interstitial H in amorphous In-Zn oxide (In:Zn = 2:1), mean over samples | HSE06 (relaxed in HSE06) + transition-state theory with r2SCAN prefactors (remark: a learned potential made the glass; the activation energy is too high, to judge by measurements) | log10 of the defect diffusion coefficient in cm²/s for charge state +1 at 100 °C -18.2 | log10 of the defect diffusion coefficient in cm²/s for charge state +1 at 200 °C -14.7 | log10 of the defect diffusion coefficient in cm²/s for charge state +1 at 300 °C -12.3
alpha-GaN, S-on-N substitution, charge +1, C3v symmetry, local vibrational mode: the highest of 2, in a phonon gap | DFT (r2SCAN) | kinetic energy distribution (KED) fraction for the S atom in the defect 0.77 | kinetic energy distribution (KED) fraction for one gallium atom 2.26 Å from the defect's sulfur 0.11 | kinetic energy distribution (KED) fraction for one gallium atom 2.25 Å from the defect's sulfur 0.06 | vibration angle of the defect's S atom with respect to the c-axis 16 °
interstitial Ni in amorphous GeSe, most stable site in each amorphous cell, cell-averaged | r2SCAN+rVV10 on r2SCAN geometries (remark: not checked against measurements; a learned potential made the glass; charge or spin leaves the guest in some cells) | (2+/1+) defect level above the top of the valence band 0.15 eV | (1+/0) defect level above the top of the valence band 0.34 eV
alpha-Al$_{2}$O$_{3}$, Ru-on-Al substitution, charge 0, spin 1/2, about C3 symmetry, nucleus: O with 4 Al at 1.84 to 1.99 Å, 4.38 Å from the atom with the most spin, mean of 3 alike | DD-PBE0 on HSE06 geometries | isotropic hyperfine interaction with the oxygen-17 nucleus -1.25 MHz | electron–nuclear dipolar coupling constant T for ¹⁷O (A∥ = A$_{iso}$ + 2T) -0.34 MHz | ¹⁷O nuclear quadrupole coupling e²Qq/h 2.25 MHz | atomic spin population (Voronoi partitioning) 0.001 electrons
β-Ga$_{2}$O$_{3}$ [C2/m], vanadium-on-Ga substitution, charge 0, spin 1, on the Ga site with 6 O at a mean 2.00 Å, about Cs symmetry, nucleus: Ga with 4 O at 1.83 to 1.86 Å, 3.34 Å from the atom with the most spin, mean of 2 alike | hybrid DFT (HSE06) | nuclear quadrupole coupling constant (NQCC) of gallium-69 15.8 MHz | quadrupolar asymmetry parameter η$_{Q}$ 0.79 | atomic spin population (Voronoi partitioning) 0.003 electrons | integrated s spin density inside the atomic PAW sphere 0.002 electrons | local p-channel spin population (PAW-sphere projection) 0.002 electrons
amorphous Ga-Zn-O with Ga:Zn = 5:1, O atom (bonded to 2 Ga and 1 Zn; 3.93 Å from the defect) at an O vacancy holding one H (charge +1; as H on metal; the missing O was bonded to 3 Ga; nearest metals Ga at 1.9 Å, Ga at 2.0 Å, Ga at 2.1 Å, Ga at 3.0 Å and Ga at 3.5 Å) | HSE06 on r2SCAN geometries (remark: such values missed their lab check; a learned potential made the glass; the sign means little, as η is near 1) | ¹⁷O QCC (C_Q) 4.62 MHz
free-standing wurtzite (P6_3mc) AlN(0001) slab with 6 cation layers, 2×2 supercell, 4 NH$_{2}$⁻ adsorbed on the positive surface and as many H⁺ on the negative surface per 33 Å² cell | r2SCAN on r2SCAN+rVV10 geometries (remark: not checked against measurements; unsure, as the film's gap is nearly or fully closed in r2SCAN+rVV10; includes the effect of the field from its faces' net charge; the bare film is only metastable) | reaction energy ΔE per +/− charge pair deposited on the surfaces of the adsorbate-free slab, with NH$_{3}$ as reactant (negative if downhill) -2.994 eV
orthorhombic Hf0.5Zr0.5O2 between W(001) electrodes with 6.0 more O per nm², O atom (bonded to 2 Zr at 2.02 to 2.20 Å and 1 W at 2.09 Å; 2.4 Å from the defect's centre; 1.8 Å into the orthorhombic Hf0.5Zr0.5O2 from the electrode's outer plane that the polarization points towards) at F on O's site (2.4 Å into the orthorhombic Hf0.5Zr0.5O2 from the electrode's outer plane that the polarization points towards) in a stack | LAK ΔSCF on r2SCAN geometries (remark: atoms' shifts narrowly missed their lab check; one small model of the interface; the stack has a lower, rebuilt form) | O 1s core-level shift relative to the same atom in the defect-free structure 0.33 eV
unfunctionalized RuAl(110), ordered monolayer of the amine C6H7N (R-NH2 → RNH2*, R = phenyl) | rev-vdW-DF2 (remark: not checked against measurements; r2SCAN+rVV10's magnetism here may be an artefact; a small difference, which magnifies errors; at one density or more, a ring has leant over, and binds through its carbons) | reaction energy ΔE$_{r}$ per molecule inserted into the monolayer (from 3.19 to 3.99 molecules/nm², negative if downhill) 0.3 eV
SiH$_{3}$ on nickel-terminated δ-Ni$_{2}$Si(100) (axes b < a < c) with a pre-existing CO coverage of 5.7 per nm², 1.05 nm² surface supercell | optB88-vdW//rev-vdW-DF2 (remark: the same calculation in rev-vdW-DF2 missed its lab check on clean surfaces; the layer rearranges into a higher form than its reference, and a lower one may exist) | E$_{form}$ using SiH$_{4}$ gas and H$_{2}$ gas as references -1.07 eV | adsorption energy penalty vs. the clean surface (positive = weaker binding) 0.57 eV
W [Pm$\bar{3}$n], migration of the B interstitial | PBEsol on rescaled r2SCAN geometries (remark: the same calculation in r2SCAN missed its lab check on diffusivities) | E$_{m}$ (3D diffusion, without ZPE) 0.66 eV | energy barrier to diffusion in 3D with zero-point vibrational energy from r2SCAN 0.63 eV
HfO$_{2}$ (amorphous, 6.7 surface OH per nm²), surface O atom (bonded to H and Hf, and to Si of the adsorbate; donating an H bond to Cl; 0.1 Å below the adsorbate-free surface's top heavy atom; one of 2 alike) beside intact adsorbed Si2Cl6, surface coverage 0.84 nm⁻² | PBEsol ΔSCF on r2SCAN+rVV10 geometries (remark: its lab check passed, but had no case like this; one small patch, and a learned potential made the glass; at best metastable, as a reacted form is lower) | E$_{B}$(O 1s) (adsorbate-free surface E$_{vac}$ = 0, calibrated to one experimental line) 536.71 eV | oxygen 1s core-electron binding energy shift (ΔCEBE) from the same level in the substrate 2.19 eV
β-Si3N4(0001) with 6.0 NH2 and 6.0 NH per nm², reaction N-H* + MnCp2 → N-Mn(C5H5)* + CpH (first ligand exchange), 1.50 nm² cell | transition-state theory on HSE06-D3(BJ)//r2SCAN+rVV10 (remark: r2SCAN+rVV10 missed its lab check on barriers) | log10 of the surface reaction rate constant in s⁻¹, starting from the adsorbed state, at 100 °C -3.6 | log10 of the surface reaction rate constant in s⁻¹, starting from the adsorbed state, at 200 °C -0.1 | log10 of the surface reaction rate constant in s⁻¹, starting from the adsorbed state, at 300 °C 2.1 | log10 of the surface reaction rate constant in s⁻¹, starting from the adsorbed state, at 400 °C 3.7
reaction Al(CH3CH(CH2)CH3)(MeCp)* → Al(CH3CH(CH2)CH3)* + (MeCp)* on Al-terminated D023-ZrAl3(110) | RPBE//rev-vdW-DF2 (remark: this method puts whole depositions too far uphill) | Δ$_{r}$E for separately adsorbed species -0.43 eV
A-La$_{2}$O$_{3}$, Ni-on-La substitution, charge -1, spin 1, about C3v symmetry, nucleus: La with 7 O at 2.33 to 2.80 Å, 3.32 Å from the atom with the most spin, mean of 3 alike | r2SCAN on HSE06 geometries (remark: hardly checked against measurements for such a metal; the isotropic part lacks core polarization) | ¹³⁹La isotropic hyperfine coupling constant -1.66 MHz | anisotropic ¹³⁹La hyperfine coupling constant b (A∥ = a + 2b) 0.21 MHz
bromellite (BeO), interstitial Fe | r2SCAN with HSE06 band edges (remark: a lower state may be missing; less sure for a partly filled d or f shell; an unsure finite-size correction; the carriers may be the host's own; a charge may not be stable; the host's gap may be too narrow; the guest may have taken a host atom's site) | (4+/3+) defect level above the top of the valence band 0.31 eV | (4+/3+) defect level below the bottom of the conduction band 9.25 eV
aqueous conversion of [Cu(C5H7O2)2]⁻ (distorted trigonal planar, singlet, ligand bound by 1 C and 2 carbonyl O) to [Cu(C5H7O2)2(H2O)]⁻ (seesaw, singlet, ligand bound by 3 carbonyl O), balanced by liquid water; ligand, in any protonation state: acetylacetonate | LC-ωPBE-D3(BJ)/SMD//B3LYP-D4 with no outer waters (remark: not checked against measurements) | Gibbs energy change under standard-state conditions at 25 °C 42.8 kJ mol⁻¹
CHC(O)CO/Ir(100) | RPBE//rev-vdW-DF2 (remark: the same calculation in rev-vdW-DF2 missed its lab check) | formation energy relative to CH$_{4}$(g), H$_{2}$O(g) and H$_{2}$(g) 5.28 eV
H$_{3}$PO$_{4}$-induced Si–O bond scission in Si(CH$_{3}$)(OH)$_{2}$–OSiH$_{3}$ (low-k OSG cluster model) in water, plus 4 explicit H2O, etchant conc. 1 M, proceeding associatively | ωB97M-V/SMD//B3LYP-D4 (remark: this method missed its lab check) | in vacuo electronic energy contribution to the free energy of activation at 25 °C -32.4 kJ mol⁻¹ | continuum solvation component of the Gibbs free energy barrier at 25 °C 49.7 kJ mol⁻¹ | vibrational zero-point term in the activation Gibbs energy at T = 25 °C 3.2 kJ mol⁻¹ | thermal enthalpy term in the activation free energy at 25 °C -5.2 kJ mol⁻¹ | contribution of the entropy of activation to ΔG‡ at 25 °C (−TΔS‡) 66.9 kJ mol⁻¹
α-cristobalite SiO2(101) with 4.9 single silanols per nm², band of the O-H stretch of weakly hydrogen-bonded OH bonded to Si (the lower in wavenumber of 2 such; 3 modes per cell) at the reacting site before the step O-H* + Hf(OiPr)4 → O-Hf(OiPr)3* + iPrOH, 1.6 nm² cell | rev-vdW-DF2 (remark: not checked against measurements) | integrated IR absorption intensity per cell, polarised along the surface normal 50 km/mol
clean bixbyite Y$_{2}$O$_{3}$(111), reaction Y(dmae)2* + Hdmae(g) → Y(dmae)3* + H* (on O) (dmae = 2-dimethylaminoethoxide) at a top Y atom (originally bonded to 5 O), surface unit cell of 1.94 nm² | HSE06-D3(BJ)//r2SCAN+rVV10 (remark: not checked against measurements; a state may be metastable) | reaction energy of the ligand's uptake -1.94 eV
MoN [Pnma], Sn solute, chemical potentials bounded by the elemental phases or spontaneous vacancy formation, competing compounds not considered | PBEsol on r2SCAN geometries (remark: the same calculation in r2SCAN missed its lab check; the perfect host can distort, which makes this less sure; this route is in doubt) | equilibrium activation energy Q for diffusion via Mo vacancies in the Mo-rich limit, measured from its lowest-energy site 3.28 eV | N-rich equilibrium activation enthalpy of diffusion via V_Mo, with its most stable site as the zero of energy 2.21 eV
O_i point defect near the interface of a-HfO$_{2}$ on a-Al$_{2}$O$_{3}$, within amorphous Al$_{2}$O$_{3}$, 1.5 Å off interface 1, attached to 2 O in charge state q = +2, to 2 Al and 1 Hf in charge state q = -2 | hybrid DFT (HSE06) (remark: one site in one model; the glass itself may hold the carrier; this method missed its lab check) | (+2/0) charge transition level above the VBM of amorphous HfO$_{2}$ 0.08 eV | E$_{CBM}$(a-HfO$_{2}$) − ε(+2/0) 5.47 eV | (+2/0) charge transition level above the VBM of amorphous Al$_{2}$O$_{3}$ 0.17 eV | E$_{CBM}$(a-Al$_{2}$O$_{3}$) − ε(+2/0) 5.27 eV
polar orthorhombic (Pca21) HfO2 with Ba on 6.25% of the cation sites and compensating vacancies on 3.12% of the O sites, clamped to the polar phase's (111) plane at +2% biaxial strain, in its own lowest orientation, one quasi-random Hf30Ba2O62 cell | r2SCAN+rVV10 (remark: not checked against measurements) | pseudocubic short-axis length 5.060 Å | intermediate axis length of the pseudocubic unit cell 5.141 Å | long-axis lattice parameter of the pseudocubic cell 5.280 Å